Compound; Symmetry; Method; Remark; K0 [GPa]
MgMnTeO6; P312, #149; r2SCAN meta-GGA; not the ground state; 139